Computed values

the reaction BHF* → BH* + F* on Mo(321) was studied in RPBE//rev-vdW-DF2 (remark: not checked against measurements), where its reaction energy (each species adsorbed separately) equals -0.87 eV. Interstitial Ar in CuAu-ordered GaAlAs2 (space group P-4m2) (an ordered alloy) was studied in DD-RSH-CAM, where its distance from the Ar atom to its nearest neighbour, Al (charge 0) equals 2.55 Å. Within r2SCAN-D4//ωB97X-D3(BJ), the ionizing collision of an electron with a free MoO2(OH) molecule producing MoO(OH) + O⁺ + 2e (remark: not checked against measurements) is found to have a thermochemical threshold energy at 0 K of 20.22 eV. gaseous Hf(NH2)4 (name: tetraamidohafnium) was studied in binary-encounter-Bethe (BEB) theory on Hartree-Fock orbitals with an ωB97M-V threshold (remark: not checked against measurements; Hartree-Fock's electronic state may differ from DFT's), where its total electron-impact ionization cross section at 70 eV equals 15.0 Å², its total electron-impact ionization cross section at 100 eV equals 14.7 Å², its total electron-impact ionization cross section at 200 eV equals 11.8 Å², its total electron-impact ionization cross section at 500 eV equals 7.02 Å² and its total electron-impact ionization cross section at 1000 eV equals 4.27 Å². Within ωB97M-V//r2SCAN+rVV10, Hf(MeCp)2Me(OMe) adsorbed on β-Si3N4(0001) with 6.0 F and 6.0 NH per nm² (coverage 0.67 per nm², intact) (remark: not checked against measurements) is found to have an adsorption energy (negative if bound) of -0.85 eV. Within LAK on r2SCAN geometries, a Ga atom (bonded to 5 O at 1.85 to 2.07 Å) in non-crystalline In–Ga–Zn oxide with [In]:[Ga]:[Zn] = 2:2:1 (defect-free, quenched sample 3) (remark: such values missed their lab check; a learned potential made the glass) is found to have a quadrupole coupling C_Q of ⁷¹Ga of -15.5 MHz. A Te substitutional on C in 4H-SiC (4H polytype, quasi-cubic (k) C site, neutral) was studied in r2SCAN, where its distance from Te to Si (the 2 nearest Si) equals 2.35 Å, its stretching force constant between Te and Si (the 2 nearest Si) equals 14.3 eV/Å², its distance from Te to Si (the 3rd nearest Si) equals 2.36 Å, its stretching force constant between Te and Si (the 3rd nearest Si) equals 13.4 eV/Å², its distance from Te to Si (the 4th nearest Si) equals 2.50 Å and its stretching force constant between Te and Si (the 4th nearest Si) equals 6.5 eV/Å². Within r2SCAN, a free-standing 1.05 nm thick (110) film of RhAl (space group Pm-3m) (5 atomic layers, with 8 F atoms/nm² adsorbed in an ordered layer on the top face, 300 K, current along [1-10]) (remark: not checked against measurements) is found to have a ballistic conductance per width (Fermi level shifted by -0.2 eV) of 6.05 G₀/nm, a ballistic conductance per width (Fermi level shifted by -0.1 eV) of 5.81 G₀/nm, a ballistic conductance per width (Fermi level shifted by +0.1 eV) of 4.73 G₀/nm and a ballistic conductance per width (Fermi level shifted by +0.2 eV) of 4.50 G₀/nm.